DFT results

At the r²SCAN+U+V (U and V by linear response) level, CrF3 (space group R-3c) (element: Cr) shows a r2SCAN+U+V max. site moment of 2.43 μ_B.